Simulation summary

Calculations on an O atom (neighbours Ga at 1.86 Å (which has 3 O), In at 2.12 Å (6 O), In at 2.16 Å (6 O), In at 2.37 Å (6 O); 2.91 Å from the defect) at an O vacancy (charge +1; the missing O was bonded to 1 In, 1 Ga and 2 Zn; nearest metals Ga at 1.9 Å, Zn at 2.0 Å, Zn at 2.3 Å, In at 2.5 Å and Zn at 3.0 Å) in a-InGaZnO4 (cooling rate 3 K/ps) with LAK on r²SCAN geometries (remark: not checked against measurements; a learned potential made the glass; this form is never the stable one in HSE06) yield an isotropic ¹⁷O hyperfine coupling of -49.0 MHz, a principal ¹⁷O hyperfine value (smallest in size) of -38.5 MHz, a principal ¹⁷O hyperfine value (middle in size) of -38.8 MHz and a principal ¹⁷O hyperfine value (largest in size) of -69.8 MHz.
With r²SCAN+rVV10, we obtain for a substrate-free HfO2 film 8 cation layers thick, cut parallel to the (100) plane of the tetragonal P42/nmc crystal (ε∥ = +1.5% (biaxial), both faces clean, (hkl) in the 3.6 × 3.6 × 5.2 Å setting) (remark: not checked against measurements; the film left that phase as it relaxed, and what it became depends on the search) a mean bond length of O bound to 3 cations (at the surface) of 2.15 Å and a mean Bader charge of O bound to 3 cations (at the surface) of -1.31 e.
Calculations on the ligand transfer F* + GeCl4 → Cl* + GeFCl3, which hands Cl to a top Hf atom (originally bonded to 6 F) on HfF4(100) slab (1.52 nm² slab cell) with RPBE//r²SCAN+rVV10 (remark: not checked against measurements) yield an adsorption energy before reaction (negative if bound) of 0.62 eV, a reaction energy (from the separated reactants to the separated products) of 0.45 eV, a reaction energy (from the separated reactants to the adsorbed products, before desorption) of 1.14 eV and a desorption energy of the gaseous product of -0.69 eV.
With harmonic transition-state theory on optB88-vdW//rev-vdW-DF2, we obtain for the surface reaction CH3CHCH2_ads → CH3CCH2_ads + H_ads on single-crystal Mo(110) (remark: the same calculation in rev-vdW-DF2 missed its lab check on barriers) a log10 of the forward rate constant in s⁻¹ (200 °C) of 9.5, a log10 of the forward rate constant in s⁻¹ (300 °C) of 10.2, a log10 of the forward rate constant in s⁻¹ (400 °C) of 10.7, a log10 of the backward rate constant in s⁻¹ (300 °C, per site at unit coverages) of 4.9 and a log10 of the reaction probability per collision from the gas (300 °C) of 0.0.
With r²SCAN+rVV10//rev-vdW-DF2, we obtain for Rh(CH2CHCH2)3* → Rh(CH2CHCH2)2(CH2CHCH)* + H* on Rh(111) already carrying 3.2 × 10¹⁴ CH2CHCH2/cm² (slab cell with a surface area of 1.57 nm²) (remark: the same calculation in rev-vdW-DF2 missed its lab check on clean surfaces' barriers; the slab's lower magnetic state isn't used; it binds differently on the clean surface) an energy of the transition state less that on the clean surface, both relative to the gas of 1.19 eV.
With HSE06 + transition-state theory with a kT/h prefactor, we obtain for a Si dangling bond (backed by two Si and one Ge, a model of the Pb1 centre) near the interface of SiO2 on Si0.5Ge0.5(001) with the in-plane lattice parameter of the Si0.5Ge0.5 fixed to that of Si (1.0 Å into the Si0.5Ge0.5 from interface 1, total charge +1, reaction: Si-H + H on an anion → bare Si + H2) (remark: one path at one site in one model; the reactants have a lower arrangement; this method missed its lab check) a log10 of the zero-point-corrected forward rate per second (at 125 °C) of 10.4 and a log10 of the zero-point-corrected forward rate per second (at 400 °C) of 11.7.
Calculations on MeSH adsorbed on Ir(111), with a quarter layer of O in fcc hollows (2×2) (undissociated, 0.98 molecules/nm²) with RPBE yield a shortest bond from adsorbate S to surface Ir of 2.37 Å.
With B2GP-PLYP-D3(BJ)//ωB97X-D3(BJ), we obtain for gaseous Co(CO)2(NO)(N2) (name: dicarbonyl(dinitrogen)(nitrosyl)cobalt) (remark: not checked against measurements) an adiabatic ionization energy of 7.42 eV, a vertical electron affinity of 0.06 eV, an adiabatic electron affinity (the anion is in loosely held pieces) of 1.05 eV and an anion vertical detachment energy (the anion is in loosely held pieces) of 1.87 eV.
Calculations on an In atom (bonded to 5 O; 2.62 Å from the defect) at interstitial H (charge -1; as a hydroxyl; nearest metals In at 2.6 Å, In at 2.7 Å, Ga at 2.8 Å, In at 2.8 Å and In at 3.0 Å) in amorphous In-Ga mixed oxide with a molar In-to-Ga ratio of 1:1 with r2SCAN meta-GGA (remark: not checked against measurements; a learned potential made the glass; the structure isn't a minimum in HSE06; metals trap two of the electrons, and in HSE06 such forms are almost never as stable as charge +1; includes a lasting rearrangement of the glass; without the cell's charged background, about 0.2 eV higher per unit of positive charge; with the core hole its sign may differ) yield an initial-state In 1s binding-energy shift (relative to its element's mean in the defect-free film) of 0.37 eV and an initial-state In 1s binding-energy shift (relative to the same atom without the defect) of 0.40 eV.
With ωB97X-D3(BJ), we obtain for gaseous InH2(NMe2)⁻ (doublet, anion of: (dimethylamido)dihydridoindium) a In-H distance (center to ligand) of 1.786 Å, a In-N distance of 2.134 Å, a H-In-H angle of 115 degrees and a H-In-N angle of 105 degrees.
With HSE06 ΔSCF on r²SCAN geometries, we obtain for a Si–O defect pair (Si_Ga–O_i) in β-Ga2O3 (charge -1, on the Ga site with 4 O at 1.84 to 1.87 Å, atom: Si with 5 O at 1.70 to 1.78 Å, part of the defect) (remark: such values missed their lab check; the frozen core may make Si's shifts 10 to 20% too large) a core-level Si 2p binding-energy shift (relative to Si on Ga's site at charge +1) of -1.11 eV.
With r2SCAN meta-GGA, we obtain for a Zn-for-Ga substitution (ZnGa) in wurtzite GaN (space group P63mc) (total magnetic moment 1 μB for q = 0 and 0 μB for q = -1) (remark: depends on the cell's size; such values missed their lab check) an emission width at 0 K (electron capture at charge 0) of 0.29 eV.
With rev-vdW-DF2//r²SCAN+rVV10, we obtain for the reaction O-H* + Ru(dmpd)2 → O-Ru(dmpd)* + Hdmpd (Ru(dmpd)2 = bis(2,4-dimethylpentadienyl)ruthenium) at a full inhibitor layer of bis(dimethylamino)dimethylsilane (bound by SiMe2(NMe2)2 + H* → SiC4H12N* + C2H7N; 0.7 per nm²) on methylated amorphous SiO2 (a model of SiOCH), with 2.8 Si-CH3 and 1.4 OH per nm² (1.45 nm² cell) (remark: not checked against measurements; one patch of a glass that a learned potential made; the slab may have a lower form) a reaction energy (from the separated reactants to the adsorbed products) of 1.84 eV and a reaction energy (from the separated reactants to the separated products) of 1.52 eV.
Calculations on gaseous RuI(CO)⁻ (triplet, anion of: carbonyliodoruthenium) with B2GP-PLYP-D3(BJ)//ωB97X-D3(BJ) (remark: the singlet is spin-contaminated, so the true gap is probably about twice this) yield an electronic energy of the singlet relative to the triplet of 0.32 eV.
With ωB97X-D3(BJ), we obtain for gaseous Bi(OH)⁻ (doublet, anion of: hydroxobismuth) a zero-point energy of 0.322 eV.
With transition-state theory on RPBE with PBEsol's prefactor, we obtain for a single Ru adatom at an A step (with a square microfacet), with Al in every third site of its edge, of Ru(0001) (remark: the same calculation in r2SCAN+rVV10 missed its lab check on barriers; the added element's arrangement is assumed) a rate per path of hopping on the terrace (25 °C) of 1.0 s⁻¹, a rate per path of hopping on the terrace (100 °C) of 340 s⁻¹, a rate per path of hopping on the terrace (250 °C) of 250000 s⁻¹ and a rate per path of hopping on the terrace (400 °C) of 9.6e+06 s⁻¹.
With r²SCAN+rVV10, we obtain for polar orthorhombic (Pca21) HfO2 with W on 6.25% of the cation sites and compensating vacancies on 3.12% of the cation sites (stress-free, one quasi-random Hf29W2O64 cell, uniform polarization reversal with the polar and spacer layers swapping roles) a mean travel of the anions relative to the cations of 0.588 Å and an effective charge of an anion over its travel of -1.96 e.
With B3LYP-D4/C-PCM, we obtain for hydrolytic cleavage of the germanium–oxygen bond of the SiGe model compound GeH2(SiH3)-OH by H3O⁺ in aqueous acid (3 added explicit waters, c(etchant) = 1 mol/L, along the associative path) (remark: this method missed its lab check) a Gibbs energy rise at 25 °C (between the two points that set ωB97M-V's barrier) of 31.7 kJ/mol.
With transition-state theory on r²SCAN+rVV10, we obtain for dichlorodimethylsilane adsorbed on a-Si3N4 with 4.3 NH2/nm² and 4.3 NH/nm² (in-plane cell area 1.16 nm²) (remark: not checked against measurements; one patch of a glass that a learned potential made; the slab has a lower form) a Arrhenius activation energy of molecular desorption (250 °C) of 0.45 eV, a log10 of the prefactor of molecular desorption in s⁻¹ (250 °C) of 17.3, a log10 of the rate constant of molecular desorption in s⁻¹ (150 °C) of 11.9 and a log10 of the rate constant of molecular desorption in s⁻¹ (250 °C) of 13.0.
Calculations on the gas-phase ion-pair formation e⁻ + WOI → WI⁺ + O⁻ + e⁻ with CCSD(T)//ωB97X-D3(BJ) (remark: not checked against measurements; some of this molecule's thresholds have a large triples correction) yield a thermochemical threshold energy at 0 K of 13.70 eV.
Calculations on one Bi atom on a substrate-free 1T-SnS2 single layer with an isolated S vacancy in the upper atomic plane of S with rev-vdW-DF2 on r²SCAN+rVV10 geometries (remark: not checked against measurements; may not be converged; from below, a trap on the path costs more to leave) yield a barrier to pass through the sheet from where it lands (from above) of 1.93 eV and a barrier to pass through the sheet from where it lands (from below) of 2.02 eV.
With PBE0-D3(BJ), we obtain for the gas-phase reaction Be(NEt2)2 → Be(NHEt)(NEt2) + C2H4 a magnitude of the transition state's imaginary frequency of 679 cm-1, a C-H distance in the transition state (breaking bond) of 1.786 Å, a N-C distance in the transition state (breaking bond) of 1.564 Å and a N-H distance in the transition state (forming bond) of 1.119 Å.
With ωB97M-V//r²SCAN+rVV10, we obtain for SiMe2Cl2 adsorbed on bare α-Al2O3(0001) (coverage 0.73 per nm², reacted: split into SiC2H6Cl (on O) and Cl (on Al), 1 Si-Cl bond opened) (remark: not checked against measurements; other products may be lower) a reactive adsorption energy from the gas (negative if exothermic) of -2.18 eV.
Calculations on gas-phase OH⁺ formation via e⁻ + Pd(OH)2 → Pd(OH) + OH⁺ + 2e⁻ with PBE0-D3(BJ)//ωB97X-D3(BJ) (remark: not checked against measurements) yield a thermochemical threshold energy at 0 K of 15.48 eV.